Simulation summary

Crystal, Symmetry, System, Functional, Remark, Result
the gas-phase dissociative electron attachment e⁻ + PMe2(tBu) → PMe(tBu) + CH3⁻, -, -, r²SCAN-D4//ωB97X-D3(BJ), not checked against measurements, thermochemical threshold energy at 0 K 2.95 eV
3C-GaP, -, "phosphorus vacancy adjacent to a cadmium atom occupying a gallium lattice site, charge 0, atom: Cd with 3 P at 2.65 to 2.66 Å and 3 Ga at 3.12 to 3.28 Å, part of the defect", HSE06 ΔSCF on r²SCAN geometries, "such values missed their lab check, which had only other elements; one k-point can split like atoms by about 0.3 eV", core-level Cd 3d binding-energy shift (relative to Cd on Ga's site at charge -1) 0.75 eV
monoclinic Ga2O3, -, "germanium atom occupying a gallium lattice site adjacent to a beryllium atom occupying a gallium lattice site, charge +1, spin 1/2, on the Ga site with 4 O at a mean 1.84 Å and the Ga site with 4 O at a mean 1.84 Å, about C1 symmetry, nucleus: Ga with 4 O at 1.84 to 1.87 Å, 3.35 Å from the atom with the most spin", DD-PBE0 on HSE06 geometries, -, quadrupole coupling eQVzz/h of ⁶⁹Ga 22.1 MHz; net spin on the atom (in its Voronoi cell) 0.000 electrons
gaseous Mo((CH3)3CN)2(N(CH3)2)(OOH), -, -, ωB97X-D3(BJ), -, dipole moment 2.82 D
polar orthorhombic (Pca21) ZrO2 with Y on 12.5% of the cation sites and compensating vacancies on 3.12% of the O sites, -, "ε_xx = ε_yy = +2% referred to the polar phase's (001) plane, this phase's own lowest-energy orientation, one SQS realization, Zr28Y4O62", HSE06 on r²SCAN+rVV10 geometries, not checked against measurements, calculated band gap (counting any defect levels) 4.98 eV
V_O+NH defect near the interface of orthorhombic-phase Hf0.5Zr0.5O2(100) on amorphous Al2O3, -, 0.0 Å into the a-Al2O3 from interface 1, HISS, one site in one model; the passivant doesn't stay bonded at the defect; the same calculation in HSE06 missed its lab check, transition level above valence band of orthorhombic Hf0.5Zr0.5O2 (+4/+3) 2.00 eV; transition level above valence band of orthorhombic Hf0.5Zr0.5O2 (+3/+2) 2.39 eV; transition level above valence band of orthorhombic Hf0.5Zr0.5O2 (+2/0) 2.53 eV
antiparallel bilayer of GaSe-type InS sliding from AbbA BaaB to AbbA CbbC stacking, -, "stacking order: bottom → top, anions: uppercase", optB86b-vdW, not checked against measurements; this method probably binds layers somewhat too strongly, interlayer binding energy (in AbbA CbbC stacking) 19.08 meV/Å²; sliding barrier (out of AbbA CbbC stacking) 20.38 meV per unit cell; sliding barrier per area (out of AbbA CbbC stacking) 1.573 meV/Å²; sliding barrier (out of AbbA BaaB stacking) 17.90 meV per unit cell
gaseous SiMe3(acac), -, name: (acetylacetonato)trimethylsilane, binary-encounter-Bethe (BEB) theory on G0W0 levels//ωB97X-D3(BJ), this method missed its lab check, peak total electron-impact ionization cross section 28.2 Å²
the reactant complex of the gas-phase protolysis MgCp2 + CH3OH → Mg(CH3O)Cp + CpH, -, singlet, ωB97X-D3(BJ), -, H-C distance (bond that the reaction forms) 1.98 Å; H-C Mayer bond order (bond that the reaction forms) 0.10
cubic Zn4SeS3, P-43m, "gadolinium atom occupying a zinc lattice site, ordered alloy, chemical potentials referenced to the elemental phases", r²SCAN with HSE06 band edges, the guest's 4f shell is frozen; not checked against measurements, formation energy with Fermi level in mid gap -1.78 eV; most stable charge with Fermi level in mid gap 1 e
sapphire (Al2O3), -, "nitrogen atom occupying an oxygen lattice site adjacent to a calcium atom occupying an aluminum lattice site, charge 0, atom: Ca with 5 O at 2.10 to 2.42 Å and 1 N at 2.21 Å, part of the defect", r2SCAN meta-GGA, -, Bader charge of Ca (ground state) 1.50 e
a-CaMgSi2O6, -, "reaction Si-O + HF → Si-F + H-O of one molecule with one Si-O bond, one site chosen for a low-lying TS, bond length 1.62 Å, attacked Si neighbors: 4 O, leaving O neighbors: 1 Si + 2 Mg, angles to the bond: 110°, 120°", r²SCAN on r²SCAN+rVV10 geometries, "barely checked against measurements; a learned potential made the glass; other bonds change too; probably about 0.2 eV too low, to judge by coupled cluster on molecules; the search is unsure in glasses with a metal; the highest of 2 saddles; includes the molecule's move from another atom, where it may react more easily; the attacked bond doesn't fully break", activation barrier (from the molecule's lowest state beside the bond) 0.10 eV
HCHO(ads) on Ru(0001) at a preadsorbed hfac coverage of 1.3 nm⁻², -, "1.59 nm² cell, hfac: hexafluoroacetylacetonate", r²SCAN+rVV10//rev-vdW-DF2, the same calculation in rev-vdW-DF2 missed its lab check on clean surfaces; the clean surface's cell may differ in width, change in adsorption energy from the clean surface (positive if weaker) -0.05 eV
h-BN monolayer, -, "reaction H2O → OH* + H* (dissociative adsorption), 1.35 nm² supercell", r²SCAN+rVV10, charges from the smooth valence density, Bader charge of the reacting B atom at the transition state 2.30 e; Bader charge of the reacting N atom at the transition state -2.14 e; Bader charge of the reacting O atom at the transition state -1.33 e; Bader charge of the reacting H atom at the transition state 0.55 e
OH-terminated amorphous SiO2 (4.1 OH nm⁻²), -, "etch step (*O)SiF3 + CHF3(g) → *OCHF2 + SiF4(g) (CHF3 breaking the last Si-O back bond; once the site has reacted with 2 HF), Si site with initial Si-F bond lengths of 1.56, 1.57 and 1.57 Å and Si-O of 1.60 Å, cleavage of the 1.60 Å bond, 1.45 nm² surface cell", transition-state theory on RPBE//r²SCAN+rVV10, "r2SCAN+rVV10 missed its lab check on barriers; one patch of a glass that a learned potential made; one site of one small amorphous model; the saddle may be that of another motion; the surface is metastable, as it has a lower form", "log10 of the rate of crossing the barrier in s⁻¹ (from the gas at 1 Torr, per free site, 25 °C) -41.3; log10 of the rate of crossing the barrier in s⁻¹ (from the gas at 1 Torr, per free site, 250 °C) -22.8; log10 of the rate of crossing the barrier in s⁻¹ (from the gas at 1 Torr, per free site, 600 °C) -12.8"
"SiH2I adsorbate on delta-Ni2Si(100) indexed with b < a < c, Ni termination, precovered with CO at 5.7 nm⁻²", -, surface cell area 1.05 nm², RPBE//rev-vdW-DF2, "the same calculation in rev-vdW-DF2 missed its lab check on clean surfaces; the layer rearranges into a higher form than its reference, and a lower one may exist; a pose with a barely broken bond is lower; an adsorbed state may be short-lived", change in adsorption energy from the clean surface (positive if weaker) 0.97 eV
Ge dangling bond with two Ge and one O back bonds near the Ge(001)/Al2O3 interface, -, "0.3 Å into the Ge from interface 2, the lower (001) face of Ge against Al2O3, total charge 0, reaction: Ge-H + H′2 → Ge-H′ + HH′", r2SCAN meta-GGA, one path at one site in one model; not checked against measurements, reaction energy (final less initial state) 0.00 eV
otherwise H-covered Ge(001) with a (2×1) reconstruction, -, "reaction CH2CH(CH3)2* → H* + CH2C(CH3)2(g) (β-hydride elimination; the group's β H atom goes to the Ge atom that bore the alkyl) at the two atoms of one dimer (Ge-CH2CH(CH3)2 and Ge-H), 2.56 nm² surface cell", transition-state theory on HSE06-D3(BJ)//r²SCAN+rVV10 with a ωB97M-V cluster correction, not checked against measurements, log10 of the rate constant of crossing the barrier in s⁻¹ (300 °C) -13.9; log10 of the rate constant of crossing the barrier in s⁻¹ (400 °C) -9.8; log10 of the rate constant of crossing the barrier in s⁻¹ (500 °C) -6.7
interstitial hydrogen in amorphous indium tin oxide (In:Sn = 5:1), -, -, HSE06 (relaxed in HSE06), "a learned potential made the glass; not checked against measurements; the RPA puts such levels lower in energy; some of its traps are shallow in r2SCAN, and may ionise in a larger cell", "standard deviation over samples of the transition level (+1/-1, between each charge's most stable site) 0.20 eV"
β-Si3N4(0001) with 6.0 Si-H and 6.0 NH per nm², -, "O atom (in HO2; bonded to O, and to Si of the surface) of reacted O2 (turned into HO2 (with H from the slab, on Si)), coverage 0.67 per nm²", r²SCAN on r²SCAN+rVV10 geometries, other products may be lower, Bader charge of O (ground state) -0.86 e
H interstitial in amorphous Ga-Sn-Zn-O (Ga:Sn:Zn = 1:2:4), -, "in charge state 0, with hydrogen bound to three zinc atoms (1.90, 1.92, 2.22 Å) and 2.29 Å from the nearest oxygen", r2SCAN meta-GGA, a learned potential made the glass, Bader charge of H -0.19 e
"GaN(10-10), with one NH2 on each top Ga and one H on each top N", -, "band of the wag of NH2 bonded to Ga (2 modes per cell) at the reacting site before the step N-H* + SiMe3(NMe2) → N-SiMe3* + HNMe2, 1.0 nm² cell", DFT (PBEsol), not checked against measurements, "infrared intensity (per cell, field normal to the surface) 10 km/mol"
S in place of one Si atom in the top plane of the Si-terminated C49-TiSi2(021) surface, -, axes a < c < b, r²SCAN+rVV10 on rescaled rev-vdW-DF2 geometries, the same calculation in rev-vdW-DF2 missed its lab check on pure metals; the real surface would probably be partly covered by its own adatoms, "substitution energy (S taken from gaseous H2S minus H2, Si returned to solid Si) -1.70 eV; segregation energy (from the like site 5.4 Å deep, negative if this site is favored) -2.08 eV"
clean Al(111) single-crystal surface, -, "ordered monolayer of the phosphonic acid C8H19O3P (R-PO(OH)2 → RPO3* + H2, R = octyl)", BEEF-vdW on rev-vdW-DF2 geometries, "this kind of calculation missed its lab check; at one density or more, the molecules pull a cation off the surface, and may etch it", "packing density with the lowest energy per molecule (out of 3.63, 4.15 and 4.84) 4.84 molecules/nm²"
single adsorbed molybdenum atom on (111)-oriented platinum strained 3% in biaxial tension, -, -, transition-state theory on RPBE with PBEsol's prefactor, not checked against measurements, rate per path of hopping in the easiest direction (25 °C) 610 s⁻¹; rate per path of hopping in the easiest direction (100 °C) 61000 s⁻¹; rate per path of hopping in the easiest direction (250 °C) 1.2e+07 s⁻¹; rate per path of hopping in the easiest direction (400 °C) 2.1e+08 s⁻¹
amorphous 1:3:2 indium-gallium-zinc oxide, -, "O atom (neighbours Zn at 1.90 Å (which has 4 O), Ga at 1.91 Å (5 O), In at 2.16 Å (5 O); 2.44 Å from the defect) at interstitial H (charge -1; as H on metal; nearest metals In at 1.9 Å, Ga at 1.9 Å, Zn at 2.0 Å, Ga at 3.1 Å and Ga at 3.3 Å)", HSE06 ΔSCF on r²SCAN geometries, "not checked against measurements; a learned potential made the glass; usually not the lowest form at this charge; without the cell's charged background, about 0.2 eV higher per unit of positive charge", core-level O 1s binding-energy shift (relative to its element's mean in the defect-free film) -1.04 eV
Ta(CH3O)3(NH)* + CH3OH* formation from Ta(CH3OH)(CH3O)3(NH)* on the (10-11) plane of ε-TaN with a terminating N layer, -, -, optB88-vdW//rev-vdW-DF2, the same calculation in rev-vdW-DF2 missed its lab check, activation barrier from the adsorbed reactant 0.30 eV
reaction H2* + I* → HI* + H* on Al-terminated Al3Ta(110) precovered with 6.5 I per nm², -, surface cell area 1.4 nm², harmonic transition-state theory on RPBE//rev-vdW-DF2, "the surface itself rearranges; the layer rearranges into a lower form than its reference; the layer has a lower arrangement that the search missed; the layer rearranges into a higher form than its reference, and a lower one may exist; only an estimate, as no saddle converged", "log10 of the backward rate constant in s⁻¹ (300 °C, per site at unit coverages) -0.7"
gas-phase reaction GeH4 + (CH3)2NNH2 → GeH3NHN(CH3)2 + H2, -, -, transition-state theory with Eckart tunneling on ωB97M-V//ωB97X-D3(BJ), this method missed its lab check on rates, "log10 of the reaction probability per collision (100 °C, high-pressure limit) -32.1; log10 of the reaction probability per collision (200 °C, high-pressure limit) -26.3; log10 of the reaction probability per collision (300 °C, high-pressure limit) -22.5; log10 of the reaction probability per collision (400 °C, high-pressure limit) -19.7"
Mg_5 on ML 1T-HfS2, -, no reaction with the surface, r²SCAN+rVV10, this method missed its lab check; the flat form isn't level, energy of the heaped or upright form less the flat-lying form -0.43 eV
monoclinic ZnGaInO4, P2/m, "tungsten atom occupying an indium lattice site adjacent to a lithium atom occupying a zinc lattice site, Ga and Zn ordered in rows, charge 0, spin 1, on the In site with 6 O at a mean 2.19 Å, about C1 symmetry, nucleus: Ga with 5 O at 1.84 to 2.17 Å, 3.59 Å from the atom with the most spin", HSE06 hybrid DFT, "sensitive to the k-mesh; rough, as it's sensitive to the k-mesh; the isotropic part lacks core polarization", principal ⁶⁹Ga hyperfine value (smallest in size) 13.4 MHz; principal ⁶⁹Ga hyperfine value (middle in size) 13.6 MHz; principal ⁶⁹Ga hyperfine value (largest in size) 15.6 MHz
"Si(100)-(2×1), with one Br on each dimer atom", -, "one impact of a neutral 50 eV Ar atom, incident along the normal, aimed at a point 0.1 Å from the highest Si atom, on a line that passes 0.77 Å from Br 2.1 Å above the top and 0.10 Å from Si at the top, slab at 0 K, depths below the host's highest atom, negative above it", r²SCAN molecular dynamics, "one trajectory, not a mean", depth of the projectile (at 24.8 fs) -2.83 Å; depth of the projectile (at 31.5 fs) -2.62 Å; depth of the projectile (at 56.5 fs) -2.51 Å; depth of the projectile (at 83.8 fs) -2.88 Å; depth of the projectile (at 118.8 fs) -3.83 Å; depth of the projectile (at 148.8 fs) -5.02 Å